Calculated properties

formula	symmetry	case	theory	result
VRh₃Ga₂	P4/mmm, #123	-	HSEsol	DOS near EF (about ±0.4 eV) 0.359 states/eV per atom
Hf₂Ti₂Al₃	Cmmm, #65	-	DFT (PBEsol)	DOS near EF (about ±0.4 eV) 0.602 states/eV per atom
LaCrFeP₂	I4̄m2, #119	tungsten-for-chromium substitution, 1 out of 5	HSE06 hybrid DFT	DOS near EF (about ±0.4 eV) 0.325 states/eV per atom; DOS spin polarization near EF 4.52 %; net μ_spin per cell 18.92 μB; largest atomic spin magnetic moment 2.271 μB
NbAu2	P6/mmm	Zr substituting for Au, 8.33% Zr	HSE06 hybrid DFT	DOS near EF (about ±0.4 eV) 0.464 states/eV per atom